First-principles data

UVO11AsSe (P-1, No. 2) by r2SCAN+D4 => density 4.26 g cm⁻³, E_compound − E_competing phases 71 meV/atom
SrO (P-3m1, No. 164) by r²SCAN => shear modulus G 55 GPa, E 138 GPa; vs measured: SrO (Fm-3m): Young's modulus = 146.9 GPa (240 K, Hill average of single-crystal elastic constants); SrO (cubic, Fm-3m): shear modulus = 59 GPa (polycrystal, 293 K)
Ta3Ti13KC11O8 (P3m1, No. 156) by r²SCAN => magnetization M 0.00 Bohr magnetons per atom
Pt4Mg2Si (P4/mmm, No. 123) by r²SCAN => cell volume per atom 15.5 Å3/atom